First-principles data

Within r2SCAN+U, La2ZnMoO6 in P-1, #2 is found to have a ⟨q_Bader⟩(La) of 2.14 e, a ⟨q_Bader⟩(Zn) of 1.38 e, a ⟨q_Bader⟩(Mo) of 2.28 e and a ⟨q_Bader⟩(O) of -1.32 e.